Computed values

With HISS, we obtain for L12 GaFe₃ ([111] axis strained by +1.5%, remaining dimensions unchanged) (remark: doubtful: the cells may be in different spin or electronic states, so their differences needn't come from the stated change) a D(E) averaged from about 0.2 eV below to about 0.2 eV above E_F of 0.363 states/eV per atom, a spin polarization near E_F of -34.70 % and a largest on-site spin moment of 2.960 μ_B. In the lab, unstrained GaFe3 (Fm-3m) shows an ordered moment of 1.5 μB (for Fe, 298 K, site A).
Calculations on Ga₂Pt₄ZrMg in Amm2, #38 with SCAN+rVV10 yield a D(E) averaged from about 0.2 eV below to about 0.2 eV above E_F of 0.324 states/eV per atom.
With TM, we obtain for In₂Pd₂AgNi in P3m1, #156 ((11-20)-plane biaxial strain: +2%, cell clamped out of plane) a D(E) averaged from about 0.2 eV below to about 0.2 eV above E_F of 0.469 states/eV per atom.
Calculations on Al₃Cu₂Co in P-3m1, #164 (in the PtCu₂Al₃ lattice) with MVS yield a D(E) averaged from about 0.2 eV below to about 0.2 eV above E_F of 0.307 states/eV per atom.